DFT results

r2SCAN+rVV10 run on Th₂Rb₂S₅ in Cmce, no. 64, absolute temperature 600 K finished: 50% quantile of the κL-weighted phonon frequency distribution = 35 cm^-1, 90% quantile of the κL-weighted phonon frequency distribution = 112 cm^-1
r²SCAN run on B19 MoIr in Pmma finished: resistivity at 300 K with current parallel to a = 11 μΩ·cm, b-axis resistivity at 300 K = 12 μΩ·cm, c-axis resistivity at 300 K = 12 μΩ·cm
r2SCAN+U run on W₂CoLi₂O₈ in P1̄, no. 2, absolute temperature 600 K finished: phonon frequency below which 50% of the heat is carried for a grain size of 100 nm = 74 cm^-1, phonon frequency below which 90% of the heat is carried for a grain size of 100 nm = 395 cm^-1
r²SCAN run on Ti7SiN8 in Fm-3m finished: vibrational free energy F_vib at T = 50 K = 74 meV atom⁻¹, vibrational free energy F_vib at T = 100 K = 74 meV atom⁻¹, vibrational free energy F_vib at T = 200 K = 68 meV atom⁻¹, vibrational free energy F_vib at T = 298 K = 56 meV atom⁻¹, vibrational free energy F_vib at T = 600 K = -16 meV atom⁻¹, vibrational free energy F_vib at T = 1000 K = -166 meV atom⁻¹
r2SCAN+rVV10 run on rock salt calcium telluride in Fm3̄m, no. 225, absolute temperature 300 K finished: phononic part of the thermal conductivity = 12 W/m-K, kL (no isotope scattering) = 12 W/m-K, κL at 100 nm grain size = 6.2 W/m-K, lattice thermal diffusivity = 9.3 mm²/s, constant-volume volumetric heat capacity ρc_v = 1.25 MJ/(m³ K), anharmonic phonon linewidth as a percentage of phonon frequency (weighted by heat capacity) = 1.2
r²SCAN run on Rh₂B in Pnma, no. 62 finished: dimensionless electron–phonon coupling (EPC) strength λ = 0.56, share of the total EPC constant due to the three lowest-frequency phonon branches = 28 %, superconducting Tc = 1.9 K, anisotropic superconducting transition temperature = 2.0 K, Tc (McMillan) = 2.2 K, critical temperature Tc estimated with the Allen–Dynes equation = 2.3 K
r²SCAN run on monoclinic Nb₆C₅ finished: dimensionless electron–phonon coupling (EPC) strength λ = 0.54, share of the total EPC constant due to the three lowest-frequency phonon branches = 14 %, superconducting Tc = 3.4 K, anisotropic superconducting transition temperature = 3.7 K, Tc (McMillan) = 4.0 K, critical temperature Tc estimated with the Allen–Dynes equation = 4.1 K; vs expt.: Nb6C5 (phase not stated): superconducting temperature 8.3 K (NbC0.83 with ordered carbon vacancies)
r2SCAN+U+rVV10 run on NiLiRb₂Cl₆ in P3̄m1, no. 164 (remark: may be too low, without LO-TO splitting) finished: high-frequency edge of the phonon DOS = 357 cm^-1